Simulation summary

PBEsol+DMFT run on V2TiMoS8 (space group Pmm2), Pb substituting for V (site 2 of 2), 1 in 4 finished: maximum dynamically screened moment of a d shell in the paramagnetic state = 0.830 μ_B, maximum equal-time d-shell moment = 1.878 μ_B
r2SCAN run on Mn2CoZn (space group P4mm), Cu substituting for Co, 1 in 8 finished: mean density of states in a window of roughly ±0.4 eV centred on EF = 0.696 states/eV per atom, DOS spin polarization near EF = 23.73 %, cell spin magnetic moment = 49.93 μ_B, largest on-site spin moment = 2.953 μ_B
BEEF-vdW run on CaRh2Al2 (space group P4/mbm, #127) finished: volume per atom = 16.6 Å³/atom
MGGAC run on Ti2TaGe (space group P4/mmm), (110) surface, 9.4 Å film finished: mean density of states in a window of roughly ±0.2 eV centred on EF = 0.856 states/eV per atom
v2-sregTM run on AcLaS4 (space group Cm, #8) finished: hole eff. mass (directional harmonic avg.) = 0.728 m0
SG4 run on InAl2NP2 (space group Imm2, #44) (remark: doubtful: it includes the strain energy of another functional's geometry) finished: formation energy from the elements = -0.46 eV per atom
r2SCAN run on Zr4RhCu3 (space group R-3m) finished: lattice parameter a = 4.608 Å, length of lattice vector c = 22.67 Å
r2SCAN run on (100)-oriented Ga4AlAs5 surface (space group I-4, #82), t_film = 9.0 Å finished: VBM depth below vacuum = 5.05 eV